Q: What does AK13 give for SrMg₂Zr₂O₇ [Imm2]?
A: The electron band mass is 0.65 m0.

Task: estimate the DFT-r2SCAN result for RbTl₂NbSe₄ [I4̄2m] (remark: doubtful).
Answer: electron band mass 1.08 m0

Q: What does HSE06+D3(BJ) give for BiIn₃Se₆ [Pm]?
A: The electron band mass is 0.35 m0.

Q: What does MS-B86bl give for AuPSeS [P1]?
A: The electron band mass is 0.35 m0.

Q: What does optB88-vdW give for Mg₅CdS₂Se₄ [P1]?
A: The electron band mass is 0.20 m0.

Task: estimate the PBEsol+D3(BJ) result for RbMgInBr6 [P312].
Answer: electron band mass 0.52 m0

Task: estimate the DFT-r2SCAN result for CsMg2Cd2P3 [P4mm] (remark: doubtful: two programs disagree under PBEsol).
Answer: electron band mass 0.32 m0

Task: estimate the DFT-HSE06 result for RbKCa2P2 [P4mm].
Answer: electron band mass 0.28 m0

Task: estimate the DFT-PBEsol result for ScZnAlO₄ [Imma].
Answer: electron band mass 0.36 m0

Task: estimate the DFT-PBEsol result for MnSiO₃ [R3̄] (remark: doubtful).
Answer: electron band mass 6.46 m0

Q: What does TASK give for NaLiMgS₂ [I4̄m2]?
A: The electron band mass is 0.60 m0.

Task: estimate the DFT-r2SCAN result for In₅GaP₆ [C222].
Answer: electron band mass 0.08 m0

Task: estimate the optB86b-vdW result for RaPtBr6 [R-3m] (remark: doubtful).
Answer: electron band mass 0.36 m0

Q: What does AK13 give for Li₂AcBS₄ [I4̄2m]?
A: The electron band mass is 0.55 m0.

Q: What does DFT-r2SCAN give for Na₂TiSe₃ [Imm2]?
A: The electron band mass is 2.05 m0.

Task: estimate the TASK result for YTeH [P63/mmc].
Answer: electron band mass 0.37 m0

Q: What does sX-LDA give for InGa₂AlSb₄ [I4̄2m] (remark: doubtful)?
A: The electron band mass is 0.05 m0.

Q: What does DFT-PBEsol give for ZnAlPSe [R3m] (remark: doubtful)?
A: The electron band mass is 0.14 m0.

Q: What does OFR2 give for CaGa₂SiPN₃ [Cm]?
A: The electron band mass is 0.23 m0.

Q: What does HISS give for Zn₂Sn₂Bi₂PAs [P1]?
A: The electron band mass is 0.03 m0.

Task: estimate the AM05 result for HfGeO₄ [Pmn2₁].
Answer: electron band mass 0.39 m0

Task: estimate the r2SCAN+rVV10 result for CaMnSe₂O₈ [C2/m].
Answer: electron band mass 0.52 m0

Q: What does AK13 give for Cs₂SCl₆ [Fm3̄m]?
A: The electron band mass is 1.49 m0.

Task: estimate the AM05 result for La₃CuO₆ [P2/m] (remark: doubtful).
Answer: electron band mass 2.62 m0